Pb₂SCl₂ (space group P3̄m1) | r2SCAN+rVV10 | m_e*: 0.44 m_e